Relaxed structures from a DFT study of SiH4 adsorbed on Ru(10-15) precovered with 1.8 acac per nm²

They can include metastable forms and reference structures, such as a clean host or a free molecule. Learned potentials proposed many of the starting structures, and made any amorphous part.

A slab (C15H25O6Ru100Si), relaxed in rev-vdW-DF2 with the first 50 atoms held:
147
Lattice="14.2115 0 0 -6.4626 11.9131 0 0 0 25" pbc="T T F"
Ru 7.378 0.919 6
Ru 6.086 3.301 6
Ru 4.793 5.684 6
Ru 3.501 8.067 6
Ru 2.208 10.449 6
Ru 0.273 0.148 6.134
Ru -1.02 2.53 6.134
Ru -2.312 4.913 6.134
Ru -3.605 7.296 6.134
Ru -4.897 9.678 6.134
Ru 4.793 1.058 6.803
Ru 3.501 3.441 6.803
Ru 2.208 5.824 6.803
Ru 0.916 8.206 6.803
Ru -0.377 10.589 6.803
Ru 11.899 0.287 6.937
Ru 10.607 2.67 6.937
Ru 9.314 5.053 6.937
Ru 8.022 7.435 6.937
Ru 6.729 9.818 6.937
Ru 2.208 1.198 7.607
Ru 0.916 3.581 7.607
Ru -0.377 5.963 7.607
Ru -1.669 8.346 7.607
Ru -2.962 10.729 7.607
Ru 9.314 0.427 7.741
Ru 8.022 2.81 7.741
Ru 6.729 5.192 7.741
Ru 5.437 7.575 7.741
Ru 4.144 9.957 7.741
Ru -0.377 1.338 8.411
Ru -1.669 3.72 8.411
Ru -2.962 6.103 8.411
Ru -4.254 8.485 8.411
Ru -5.547 10.868 8.411
Ru 6.729 0.567 8.544
Ru 5.437 2.949 8.544
Ru 4.144 5.332 8.544
Ru 2.852 7.714 8.544
Ru 1.559 10.097 8.544
Ru 11.25 1.477 9.214
Ru 9.957 3.86 9.214
Ru 8.665 6.242 9.214
Ru 7.372 8.625 9.214
Ru 6.08 11.008 9.214
Ru 4.144 0.706 9.348
Ru 2.852 3.089 9.348
Ru 1.559 5.471 9.348
Ru 0.267 7.854 9.348
Ru -1.026 10.237 9.348
Ru 8.677 1.63 10.016
Ru 7.384 3.998 10.02
Ru 6.079 6.381 10.008
Ru 4.796 8.765 9.994
Ru 3.495 11.145 10.016
Ru 1.569 0.847 10.127
Ru 0.274 3.232 10.117
Ru -1.019 5.617 10.121
Ru -2.304 7.995 10.131
Ru -3.59 10.382 10.135
Ru 6.077 1.749 10.784
Ru 4.782 4.141 10.781
Ru 3.508 6.519 10.774
Ru 2.202 8.916 10.771
Ru 0.907 11.287 10.778
Ru 13.188 0.979 10.934
Ru 11.894 3.368 10.938
Ru 10.596 5.745 10.943
Ru 9.304 8.131 10.938
Ru 8.001 10.507 10.955
Ru 3.461 1.904 11.616
Ru 2.2 4.251 11.639
Ru 0.874 6.641 11.633
Ru -0.415 9.056 11.635
Ru -1.679 11.42 11.645
Ru 10.581 1.108 11.717
Ru 9.298 3.498 11.735
Ru 7.976 5.868 11.729
Ru 6.722 8.277 11.715
Ru 5.427 10.654 11.69
Ru 0.897 2.014 12.322
Ru -0.38 4.449 12.316
Ru -1.683 6.755 12.325
Ru -4.331 11.579 12.324
Ru 8.002 1.253 12.449
Ru -3.022 9.187 12.371
Ru 6.664 3.616 12.467
Ru 5.409 5.952 12.474
Ru 4.169 8.429 12.515
Ru 2.783 10.809 12.468
Ru 12.62 2.198 13.123
Ru 11.3 4.555 13.143
Ru 10.009 6.934 13.134
Ru 8.738 9.329 13.139
Ru 7.36 11.777 13.141
Ru 5.453 1.382 13.28
Ru 4.195 3.814 13.335
Ru 2.873 6.133 13.271
Ru 1.535 8.589 13.26
Ru 0.293 10.958 13.302
H 4.857 8.799 14.014
O -3.752 9.357 14.447
H 10.317 0.151 14.745
Si 3.323 7.984 14.689
H 1.803 2.229 14.822
H 3.519 6.161 14.844
O 7.706 8.63 14.79
H 1.891 9.158 14.817
C -3.547 8.071 14.906
O 6.535 11.842 14.939
C 12.252 1.067 15.002
H 6.543 6.198 14.983
H -1.386 8.223 14.954
O 11.402 4.12 15.162
H -0.573 5.55 15.181
O 0.286 11.495 15.205
C 4.744 0.829 15.333
C 6.192 0.829 15.272
C 3.852 1.925 15.339
C -1.206 2.269 15.292
O 4.185 3.202 15.283
C -1.592 3.641 15.316
C 9.571 7.21 15.306
C 8.183 7.526 15.262
C 10.818 0.878 15.406
H 10.276 1.832 15.375
H -2.187 11.754 15.365
H 2.131 0.591 15.486
H 8.02 1.954 15.469
H -0.159 2.095 15.54
C 2.393 1.656 15.561
C -2.222 7.918 15.605
H 0.484 4.207 15.689
C -0.53 4.621 15.765
C 7.173 6.57 15.818
H 9.852 6.311 15.86
H -2.076 6.885 15.937
C 7.04 1.869 15.96
H 6.546 2.849 15.953
H 3.756 8.232 16.094
H 7.634 5.709 16.316
H 10.79 0.48 16.436
H 6.507 7.104 16.512
H -2.214 8.579 16.49
H 2.124 2.026 16.566
H -0.727 4.873 16.822
H 7.206 1.556 17.007

A slab (C15H25O6Ru100Si), relaxed in rev-vdW-DF2 with the first 50 atoms held:
147
Lattice="14.2115 0 0 -6.4626 11.9131 0 0 0 25" pbc="T T F"
Ru 7.378 0.919 6
Ru 6.086 3.301 6
Ru 4.793 5.684 6
Ru 3.501 8.067 6
Ru 2.208 10.449 6
Ru 0.273 0.148 6.134
Ru -1.02 2.53 6.134
Ru -2.312 4.913 6.134
Ru -3.605 7.296 6.134
Ru -4.897 9.678 6.134
Ru 4.793 1.058 6.803
Ru 3.501 3.441 6.803
Ru 2.208 5.824 6.803
Ru 0.916 8.206 6.803
Ru -0.377 10.589 6.803
Ru 11.899 0.287 6.937
Ru 10.607 2.67 6.937
Ru 9.314 5.053 6.937
Ru 8.022 7.435 6.937
Ru 6.729 9.818 6.937
Ru 2.208 1.198 7.607
Ru 0.916 3.581 7.607
Ru -0.377 5.963 7.607
Ru -1.669 8.346 7.607
Ru -2.962 10.729 7.607
Ru 9.314 0.427 7.741
Ru 8.022 2.81 7.741
Ru 6.729 5.192 7.741
Ru 5.437 7.575 7.741
Ru 4.144 9.957 7.741
Ru -0.377 1.338 8.411
Ru -1.669 3.72 8.411
Ru -2.962 6.103 8.411
Ru -4.254 8.485 8.411
Ru -5.547 10.868 8.411
Ru 6.729 0.567 8.544
Ru 5.437 2.949 8.544
Ru 4.144 5.332 8.544
Ru 2.852 7.714 8.544
Ru 1.559 10.097 8.544
Ru 11.25 1.477 9.214
Ru 9.957 3.86 9.214
Ru 8.665 6.242 9.214
Ru 7.372 8.625 9.214
Ru 6.08 11.008 9.214
Ru 4.144 0.706 9.348
Ru 2.852 3.089 9.348
Ru 1.559 5.471 9.348
Ru 0.267 7.854 9.348
Ru -1.026 10.237 9.348
Ru 8.664 1.617 10.007
Ru 7.387 4.005 10
Ru 6.08 6.38 10.028
Ru 4.801 8.774 10.024
Ru 3.505 11.147 10.018
Ru 1.565 0.846 10.118
Ru 0.279 3.228 10.129
Ru -1.007 5.613 10.13
Ru -2.312 7.998 10.119
Ru -3.6 10.383 10.115
Ru 6.095 1.756 10.776
Ru 4.782 4.146 10.768
Ru 3.49 6.519 10.784
Ru 2.202 8.893 10.773
Ru 0.906 11.29 10.784
Ru 13.185 0.981 10.94
Ru 11.889 3.365 10.943
Ru 9.301 8.139 10.941
Ru 10.592 5.746 10.952
Ru 8.01 10.503 10.953
Ru 3.454 1.873 11.63
Ru 2.164 4.292 11.624
Ru 0.907 6.652 11.638
Ru -0.416 9.049 11.614
Ru -1.678 11.395 11.647
Ru 10.559 1.106 11.73
Ru 9.313 3.514 11.714
Ru 8.004 5.893 11.707
Ru 6.698 8.254 11.727
Ru 5.411 10.645 11.729
Ru 0.909 1.983 12.322
Ru -1.733 6.828 12.312
Ru -2.997 9.183 12.323
Ru -4.271 11.557 12.326
Ru -0.438 4.419 12.369
Ru 8.001 1.183 12.471
Ru 6.754 3.653 12.512
Ru 5.355 6.037 12.488
Ru 4.12 8.388 12.463
Ru 2.776 10.755 12.471
Ru 12.591 2.152 13.144
Ru 11.323 4.596 13.146
Ru 9.984 6.989 13.099
Ru 7.422 11.721 13.111
Ru 4.15 3.747 13.241
Ru 8.73 9.364 13.154
Ru 5.458 1.373 13.252
Ru 1.572 8.549 13.263
Ru 0.324 10.958 13.328
Ru 2.855 6.217 13.365
H 7.45 3.808 14.068
O -1.11 4.586 14.437
H 3.44 4.797 14.385
Si 5.871 3.255 14.722
H 6.161 1.522 14.827
O 9.052 7.923 14.783
O 7.716 10.398 14.797
C -0.926 3.293 14.885
H 1.232 3.432 14.887
O 10.332 3.957 14.855
H 9.18 1.475 14.999
H -2.429 9.37 15.025
H 0.113 7.012 15.217
C 0.569 8.008 15.21
C 12.168 2.481 15.323
C 10.791 2.834 15.303
O 2.58 6.755 15.259
C 2.031 8.002 15.274
O -0.018 10.352 15.252
H 8.067 5.537 15.396
C -0.329 9.091 15.367
C 0.417 3.084 15.541
H 5.332 11.088 15.64
C 8.21 7.624 15.729
H -2.01 7.749 15.685
C -1.762 8.818 15.714
H 3.855 9.026 15.71
C 9.76 1.892 15.849
H 0.584 2.025 15.782
C 7.061 9.856 15.781
H 12.427 1.592 15.898
H 2.387 10.018 15.995
H 6.302 3.519 16.134
C 2.818 9.011 16.074
C 8.28 6.223 16.235
C 7.283 8.548 16.232
H 10.199 1.056 16.41
C 6.028 10.729 16.419
H 9.051 2.445 16.483
H 0.46 3.678 16.472
H 9.307 5.987 16.559
H -1.955 9.213 16.727
H 6.522 11.614 16.855
H 7.575 6.037 17.053
H 6.652 8.204 17.05
H 2.824 8.704 17.137
H 5.469 10.21 17.206

A slab (C15H25O6Ru100Si), relaxed in rev-vdW-DF2 with the first 50 atoms held:
147
Lattice="14.2115 0 0 -6.4626 11.9131 0 0 0 25" pbc="T T F"
Ru 7.378 0.919 6
Ru 6.086 3.301 6
Ru 4.793 5.684 6
Ru 3.501 8.067 6
Ru 2.208 10.449 6
Ru 0.273 0.148 6.134
Ru -1.02 2.53 6.134
Ru -2.312 4.913 6.134
Ru -3.605 7.296 6.134
Ru -4.897 9.678 6.134
Ru 4.793 1.058 6.803
Ru 3.501 3.441 6.803
Ru 2.208 5.824 6.803
Ru 0.916 8.206 6.803
Ru -0.377 10.589 6.803
Ru 11.899 0.287 6.937
Ru 10.607 2.67 6.937
Ru 9.314 5.053 6.937
Ru 8.022 7.435 6.937
Ru 6.729 9.818 6.937
Ru 2.208 1.198 7.607
Ru 0.916 3.581 7.607
Ru -0.377 5.963 7.607
Ru -1.669 8.346 7.607
Ru -2.962 10.729 7.607
Ru 9.314 0.427 7.741
Ru 8.022 2.81 7.741
Ru 6.729 5.192 7.741
Ru 5.437 7.575 7.741
Ru 4.144 9.957 7.741
Ru -0.377 1.338 8.411
Ru -1.669 3.72 8.411
Ru -2.962 6.103 8.411
Ru -4.254 8.485 8.411
Ru -5.547 10.868 8.411
Ru 6.729 0.567 8.544
Ru 5.437 2.949 8.544
Ru 4.144 5.332 8.544
Ru 2.852 7.714 8.544
Ru 1.559 10.097 8.544
Ru 11.25 1.477 9.214
Ru 9.957 3.86 9.214
Ru 8.665 6.242 9.214
Ru 7.372 8.625 9.214
Ru 6.08 11.008 9.214
Ru 4.144 0.706 9.348
Ru 2.852 3.089 9.348
Ru 1.559 5.471 9.348
Ru 0.267 7.854 9.348
Ru -1.026 10.237 9.348
Ru 8.662 1.618 10.021
Ru 7.383 4.008 9.999
Ru 6.08 6.381 10.025
Ru 4.789 8.77 10.015
Ru 3.512 11.152 10.022
Ru 1.563 0.844 10.121
Ru 0.275 3.23 10.122
Ru -1.015 5.615 10.113
Ru -2.301 8.001 10.126
Ru -3.597 10.38 10.126
Ru 6.091 1.758 10.774
Ru 4.783 4.145 10.773
Ru 3.487 6.519 10.778
Ru 2.211 8.911 10.765
Ru 0.913 11.29 10.774
Ru 11.89 3.376 10.941
Ru 10.596 5.741 10.95
Ru 9.312 8.131 10.933
Ru 8.003 10.511 10.943
Ru 13.176 0.976 10.957
Ru 3.455 1.869 11.629
Ru 2.166 4.296 11.627
Ru 0.901 6.652 11.633
Ru -0.395 9.044 11.642
Ru -1.69 11.4 11.639
Ru 10.572 1.12 11.725
Ru 9.305 3.5 11.703
Ru 8.006 5.894 11.706
Ru 6.675 8.248 11.733
Ru 5.409 10.651 11.742
Ru 0.858 2.062 12.322
Ru -0.406 4.42 12.322
Ru -1.689 6.791 12.32
Ru -2.972 9.132 12.323
Ru -4.319 11.57 12.366
Ru 7.992 1.194 12.469
Ru 6.755 3.659 12.523
Ru 5.347 6.043 12.484
Ru 4.097 8.357 12.475
Ru 2.83 10.811 12.453
Ru 12.574 2.228 13.099
Ru 10.004 6.958 13.11
Ru 8.717 9.292 13.139
Ru 7.439 11.727 13.148
Ru 5.457 1.368 13.243
Ru 4.148 3.748 13.241
Ru 11.321 4.588 13.159
Ru 1.59 8.594 13.278
Ru 0.226 10.922 13.294
Ru 2.823 6.211 13.371
H 7.444 3.836 14.083
H 3.622 4.899 14.393
O -4.99 11.721 14.43
Si 5.866 3.239 14.72
H 6.158 1.507 14.82
O 11.727 3.215 14.799
O 10.255 5.612 14.773
C -4.783 10.437 14.879
H -2.625 10.609 14.863
O 6.46 11.05 14.863
H -0.575 6.58 14.974
H 5.315 8.605 14.989
O 2.071 6.457 15.2
C 1.318 7.581 15.191
C 8.33 9.609 15.325
C 6.947 9.932 15.297
O 0.361 10.571 15.306
H -0.705 8.315 15.44
C 2.049 8.812 15.42
C 1.603 10.164 15.439
H 8.749 0.294 15.525
H 7.838 6.156 15.537
C -3.43 10.244 15.521
H 3.614 11.004 15.454
C -0.128 7.391 15.572
H 3.113 8.678 15.631
C 9.648 5.067 15.785
C 5.942 8.958 15.835
H -3.247 9.185 15.754
H 11.503 0.897 15.933
C 11.051 2.985 15.883
H 8.606 8.718 15.89
C 2.61 11.211 15.855
H 6.279 3.501 16.138
C 10.038 3.84 16.342
H 6.404 8.084 16.311
C 8.511 5.852 16.358
H -3.388 10.829 16.457
C 11.441 1.749 16.627
H -0.173 7.093 16.637
H 5.282 9.467 16.553
H 8.9 6.773 16.825
H 12.456 1.886 17.038
H 2.674 11.209 16.959
H 7.951 5.284 17.11
H 9.501 3.521 17.234
H 10.751 1.524 17.448

A slab (C15H25O6Ru100Si), relaxed in rev-vdW-DF2 with the first 50 atoms held:
147
Lattice="14.2115 0 0 -6.4626 11.9131 0 0 0 25" pbc="T T F"
Ru 7.378 0.919 6
Ru 6.086 3.301 6
Ru 4.793 5.684 6
Ru 3.501 8.067 6
Ru 2.208 10.449 6
Ru 0.273 0.148 6.134
Ru -1.02 2.53 6.134
Ru -2.312 4.913 6.134
Ru -3.605 7.296 6.134
Ru -4.897 9.678 6.134
Ru 4.793 1.058 6.803
Ru 3.501 3.441 6.803
Ru 2.208 5.824 6.803
Ru 0.916 8.206 6.803
Ru -0.377 10.589 6.803
Ru 11.899 0.287 6.937
Ru 10.607 2.67 6.937
Ru 9.314 5.053 6.937
Ru 8.022 7.435 6.937
Ru 6.729 9.818 6.937
Ru 2.208 1.198 7.607
Ru 0.916 3.581 7.607
Ru -0.377 5.963 7.607
Ru -1.669 8.346 7.607
Ru -2.962 10.729 7.607
Ru 9.314 0.427 7.741
Ru 8.022 2.81 7.741
Ru 6.729 5.192 7.741
Ru 5.437 7.575 7.741
Ru 4.144 9.957 7.741
Ru -0.377 1.338 8.411
Ru -1.669 3.72 8.411
Ru -2.962 6.103 8.411
Ru -4.254 8.485 8.411
Ru -5.547 10.868 8.411
Ru 6.729 0.567 8.544
Ru 5.437 2.949 8.544
Ru 4.144 5.332 8.544
Ru 2.852 7.714 8.544
Ru 1.559 10.097 8.544
Ru 11.25 1.477 9.214
Ru 9.957 3.86 9.214
Ru 8.665 6.242 9.214
Ru 7.372 8.625 9.214
Ru 6.08 11.008 9.214
Ru 4.144 0.706 9.348
Ru 2.852 3.089 9.348
Ru 1.559 5.471 9.348
Ru 0.267 7.854 9.348
Ru -1.026 10.237 9.348
Ru 8.67 1.621 10.022
Ru 7.388 4.007 10.024
Ru 6.082 6.387 10.02
Ru 4.801 8.776 10.014
Ru 3.501 11.147 10.006
Ru 1.573 0.859 10.127
Ru 0.281 3.24 10.129
Ru -1.014 5.619 10.124
Ru -2.303 8 10.114
Ru -3.604 10.377 10.117
Ru 6.068 1.76 10.781
Ru 4.783 4.139 10.777
Ru 3.498 6.521 10.791
Ru 2.206 8.914 10.794
Ru 0.908 11.281 10.785
Ru 13.18 0.978 10.948
Ru 11.888 3.366 10.946
Ru 9.304 8.125 10.946
Ru 10.586 5.755 10.954
Ru 8.005 10.507 10.956
Ru 3.488 1.895 11.633
Ru -1.693 11.397 11.605
Ru 10.568 1.1 11.725
Ru 9.286 3.492 11.729
Ru 2.207 4.269 11.662
Ru 7.993 5.877 11.721
Ru 0.889 6.648 11.655
Ru 6.713 8.264 11.707
Ru -0.391 9.059 11.675
Ru 5.43 10.648 11.733
Ru -0.432 4.449 12.325
Ru -1.689 6.799 12.325
Ru -2.984 9.162 12.322
Ru -4.272 11.504 12.31
Ru 0.886 1.996 12.36
Ru 7.942 1.235 12.472
Ru 6.699 3.64 12.46
Ru 5.368 5.981 12.486
Ru 4.1 8.394 12.467
Ru 2.778 10.777 12.482
Ru 12.553 2.233 13.149
Ru 11.296 4.606 13.115
Ru 8.72 9.33 13.107
Ru 2.897 6.237 13.228
Ru 10.027 6.971 13.153
Ru 1.629 8.56 13.23
Ru 7.453 11.756 13.152
Ru 5.429 1.43 13.275
Ru 4.167 3.824 13.323
Ru 0.344 10.964 13.337
O 0.679 1.368 14.425
O 8.836 7.958 14.738
O 10.328 5.569 14.807
C -0.306 2.219 14.88
H 0.976 3.959 14.856
O 6.45 11.285 14.902
H 6.052 7.744 14.961
H -2.363 9.545 15.002
H 3.783 11.439 15.072
C 4.43 0.933 15.232
H 3.341 1.05 15.223
O 4.394 3.314 15.208
C 12.19 0.363 15.321
C 12.626 1.716 15.333
C 5.177 2.188 15.265
O -0.322 11.12 15.269
C -1.568 11.512 15.35
C 0.247 3.469 15.521
C 8.034 7.323 15.544
H -3.599 10.75 15.508
H 9.624 3.139 15.592
C -2.559 10.424 15.642
H 7.003 3.222 15.672
C 9.453 5.255 15.722
H -0.552 4.184 15.761
C 6.719 7.959 15.826
H 12.013 2.415 15.902
H 6.806 9.054 15.876
C 4.388 11.9 15.877
H 7.071 1.464 16.023
C 6.442 2.363 16.066
C 8.368 6.064 16.075
H 10.304 0.844 16.289
C 9.665 3.923 16.369
H 0.777 3.192 16.451
H 6.246 7.557 16.731
H -2.415 10.097 16.687
H 4.52 11.131 16.654
H 10.672 3.896 16.817
H 7.677 5.654 16.811
H 1.196 0.554 16.99
H 6.179 2.569 17.12
H 8.922 3.711 17.146
H 8.659 10.058 17.224
Si -5.792 11.382 17.862
H 6.957 11.572 18.087
H -5.093 11.418 19.179

A slab (C15H25O6Ru100Si), relaxed in rev-vdW-DF2 with the first 50 atoms held:
147
Lattice="14.2115 0 0 -6.4626 11.9131 0 0 0 27.5" pbc="T T F"
Ru 7.378 0.919 6
Ru 6.086 3.301 6
Ru 4.793 5.684 6
Ru 3.501 8.067 6
Ru 2.208 10.449 6
Ru 0.273 0.148 6.134
Ru -1.02 2.53 6.134
Ru -2.312 4.913 6.134
Ru -3.605 7.296 6.134
Ru -4.897 9.678 6.134
Ru 4.793 1.058 6.803
Ru 3.501 3.441 6.803
Ru 2.208 5.824 6.803
Ru 0.916 8.206 6.803
Ru -0.377 10.589 6.803
Ru 11.899 0.287 6.937
Ru 10.607 2.67 6.937
Ru 9.314 5.053 6.937
Ru 8.022 7.435 6.937
Ru 6.729 9.818 6.937
Ru 2.208 1.198 7.607
Ru 0.916 3.581 7.607
Ru -0.377 5.963 7.607
Ru -1.669 8.346 7.607
Ru -2.962 10.729 7.607
Ru 9.314 0.427 7.741
Ru 8.022 2.81 7.741
Ru 6.729 5.192 7.741
Ru 5.437 7.575 7.741
Ru 4.144 9.957 7.741
Ru -0.377 1.338 8.41
Ru -1.669 3.72 8.41
Ru -2.962 6.103 8.41
Ru -4.254 8.485 8.41
Ru -5.547 10.868 8.41
Ru 6.729 0.567 8.544
Ru 5.437 2.949 8.544
Ru 4.144 5.332 8.544
Ru 2.852 7.714 8.544
Ru 1.559 10.097 8.544
Ru 11.25 1.477 9.214
Ru 9.957 3.86 9.214
Ru 8.665 6.242 9.214
Ru 7.372 8.625 9.214
Ru 6.08 11.008 9.214
Ru 4.144 0.706 9.348
Ru 2.852 3.089 9.348
Ru 1.559 5.471 9.348
Ru 0.267 7.854 9.348
Ru -1.026 10.237 9.348
Ru 8.671 1.62 10.023
Ru 7.387 4.007 10.025
Ru 6.082 6.387 10.02
Ru 4.801 8.776 10.014
Ru 3.5 11.147 10.006
Ru 1.572 0.858 10.127
Ru 0.282 3.24 10.131
Ru -1.014 5.619 10.124
Ru -2.303 8 10.114
Ru -3.604 10.377 10.116
Ru 6.07 1.761 10.779
Ru 4.783 4.139 10.777
Ru 3.497 6.521 10.791
Ru 2.205 8.914 10.794
Ru 0.908 11.281 10.786
Ru 13.179 0.978 10.948
Ru 11.888 3.366 10.945
Ru 9.303 8.124 10.946
Ru 10.586 5.754 10.956
Ru 8.004 10.507 10.955
Ru 3.487 1.895 11.633
Ru -1.695 11.397 11.605
Ru 10.568 1.1 11.726
Ru 9.287 3.492 11.728
Ru 2.206 4.269 11.661
Ru 7.992 5.878 11.721
Ru 0.889 6.648 11.655
Ru 6.712 8.263 11.709
Ru -0.391 9.059 11.674
Ru 5.428 10.648 11.735
Ru -0.43 4.449 12.325
Ru -1.687 6.801 12.324
Ru -2.983 9.162 12.32
Ru -4.27 11.504 12.308
Ru 0.886 1.994 12.362
Ru 7.942 1.232 12.472
Ru 6.698 3.641 12.461
Ru 5.368 5.981 12.487
Ru 4.1 8.393 12.467
Ru 2.777 10.776 12.482
Ru 12.555 2.235 13.148
Ru 11.297 4.603 13.115
Ru 8.721 9.33 13.106
Ru 2.897 6.236 13.228
Ru 10.026 6.972 13.155
Ru 1.63 8.558 13.232
Ru 7.451 11.755 13.151
Ru 5.431 1.428 13.271
Ru 4.163 3.824 13.324
Ru 0.34 10.964 13.338
O 0.662 1.337 14.436
O 10.324 5.559 14.803
O 8.878 7.975 14.753
C -0.323 2.194 14.88
H 0.976 3.92 14.885
O 6.384 11.267 14.866
H 6.135 7.956 15.032
H -2.496 9.554 15.025
C 4.397 0.913 15.21
H 3.31 1.046 15.199
O 4.375 3.293 15.206
H 3.702 11.568 15.171
C 12.17 0.34 15.348
C 12.6 1.696 15.326
C 5.153 2.165 15.261
O -0.393 11.067 15.251
C -1.625 11.487 15.362
C 0.234 3.433 15.538
H 9.604 3.139 15.603
C 8.084 7.358 15.582
H -3.665 10.78 15.634
H 6.977 3.189 15.7
C 9.457 5.259 15.73
C -2.628 10.423 15.697
H -0.561 4.155 15.772
H 12.001 2.397 15.909
C 6.807 8.048 15.913
H 7.036 1.427 16.036
C 4.398 11.882 15.976
C 6.409 2.328 16.079
C 8.392 6.088 16.098
H 6.967 9.127 16.061
C 9.658 3.925 16.377
H 10.406 0.795 16.537
H 0.749 3.146 16.473
H 4.537 11.009 16.63
H -2.428 10.066 16.722
H 10.668 3.887 16.818
H 7.704 5.692 16.845
H 6.306 7.604 16.782
H 6.134 2.525 17.133
H 8.918 3.724 17.16
H 9.606 8.467 18.448
H 7.605 9.719 19.024
Si 8.914 9.222 19.532
H -4.457 10.376 19.953
H 8.684 8.321 20.696

A slab (C15H25O6Ru100Si), relaxed in rev-vdW-DF2 with the first 50 atoms held:
147
Lattice="14.2115 0 0 -6.4626 11.9131 0 0 0 27.5" pbc="T T F"
Ru 7.378 0.919 6
Ru 6.086 3.301 6
Ru 4.793 5.684 6
Ru 3.501 8.067 6
Ru 2.208 10.449 6
Ru 0.273 0.148 6.134
Ru -1.02 2.53 6.134
Ru -2.312 4.913 6.134
Ru -3.605 7.296 6.134
Ru -4.897 9.678 6.134
Ru 4.793 1.058 6.803
Ru 3.501 3.441 6.803
Ru 2.208 5.824 6.803
Ru 0.916 8.206 6.803
Ru -0.377 10.589 6.803
Ru 11.899 0.287 6.937
Ru 10.607 2.67 6.937
Ru 9.314 5.053 6.937
Ru 8.022 7.435 6.937
Ru 6.729 9.818 6.937
Ru 2.208 1.198 7.607
Ru 0.916 3.581 7.607
Ru -0.377 5.963 7.607
Ru -1.669 8.346 7.607
Ru -2.962 10.729 7.607
Ru 9.314 0.427 7.741
Ru 8.022 2.81 7.741
Ru 6.729 5.192 7.741
Ru 5.437 7.575 7.741
Ru 4.144 9.957 7.741
Ru -0.377 1.338 8.41
Ru -1.669 3.72 8.41
Ru -2.962 6.103 8.41
Ru -4.254 8.485 8.41
Ru -5.547 10.868 8.41
Ru 6.729 0.567 8.544
Ru 5.437 2.949 8.544
Ru 4.144 5.332 8.544
Ru 2.852 7.714 8.544
Ru 1.559 10.097 8.544
Ru 11.25 1.477 9.214
Ru 9.957 3.86 9.214
Ru 8.665 6.242 9.214
Ru 7.372 8.625 9.214
Ru 6.08 11.008 9.214
Ru 4.144 0.706 9.348
Ru 2.852 3.089 9.348
Ru 1.559 5.471 9.348
Ru 0.267 7.854 9.348
Ru -1.026 10.237 9.348
Ru 8.67 1.621 10.023
Ru 7.387 4.006 10.025
Ru 6.082 6.387 10.021
Ru 4.802 8.776 10.014
Ru 3.5 11.147 10.006
Ru 1.572 0.858 10.128
Ru 0.281 3.239 10.131
Ru -1.014 5.619 10.124
Ru -2.303 8 10.114
Ru -3.603 10.377 10.117
Ru 6.068 1.759 10.781
Ru 4.783 4.139 10.778
Ru 3.497 6.52 10.792
Ru 2.205 8.914 10.794
Ru 0.909 11.282 10.785
Ru 13.178 0.979 10.948
Ru 11.888 3.366 10.945
Ru 9.304 8.124 10.947
Ru 10.585 5.754 10.955
Ru 8.005 10.506 10.955
Ru 3.487 1.895 11.632
Ru -1.694 11.397 11.605
Ru 10.568 1.1 11.724
Ru 9.287 3.492 11.727
Ru 2.206 4.269 11.662
Ru 7.992 5.877 11.721
Ru 0.889 6.647 11.654
Ru 6.713 8.263 11.709
Ru -0.391 9.058 11.674
Ru 5.427 10.647 11.735
Ru -0.431 4.449 12.325
Ru -1.689 6.799 12.325
Ru -2.984 9.162 12.322
Ru -4.27 11.504 12.308
Ru 0.885 1.992 12.363
Ru 7.941 1.233 12.473
Ru 6.698 3.639 12.46
Ru 5.367 5.983 12.487
Ru 4.1 8.393 12.467
Ru 2.778 10.776 12.482
Ru 12.554 2.236 13.149
Ru 11.296 4.603 13.115
Ru 8.72 9.33 13.106
Ru 7.451 11.754 13.149
Ru 2.896 6.237 13.229
Ru 10.026 6.971 13.156
Ru 1.629 8.559 13.23
Ru 5.428 1.43 13.274
Ru 4.165 3.824 13.325
Ru 0.339 10.966 13.338
O 0.664 1.339 14.435
O 8.863 7.965 14.745
O 10.32 5.556 14.803
C -0.322 2.196 14.882
H 0.971 3.928 14.881
O 6.394 11.268 14.868
H 6.127 7.962 15.046
H -2.433 9.579 14.998
H 3.722 11.505 15.093
C 4.433 0.933 15.238
H 3.345 1.059 15.241
O 4.404 3.314 15.21
C 12.163 0.344 15.325
C 12.602 1.697 15.326
C 5.187 2.186 15.259
O -0.333 11.108 15.269
C -1.573 11.512 15.37
C 0.236 3.435 15.538
H 9.597 3.135 15.59
C 8.075 7.351 15.581
H -3.606 10.782 15.64
H 7.001 3.234 15.668
C 9.452 5.253 15.727
C -2.566 10.433 15.687
H -0.56 4.153 15.781
H 11.998 2.397 15.904
C 6.803 8.044 15.924
C 4.369 11.888 15.906
H 7.1 1.47 15.983
C 6.458 2.359 16.051
C 8.387 6.082 16.097
H 6.967 9.121 16.077
H 10.329 0.819 16.394
C 9.651 3.917 16.369
H 0.76 3.147 16.468
H 4.499 11.062 16.622
H -2.352 10.059 16.703
H 10.659 3.875 16.813
H 7.703 5.686 16.848
H 6.304 7.594 16.792
H 6.207 2.537 17.114
H 8.907 3.713 17.149
H 5.505 5.592 18.596
H 3.942 3.734 18.774
Si 5.024 4.483 19.469
H 6.163 3.565 19.756
H 4.516 5.05 20.75
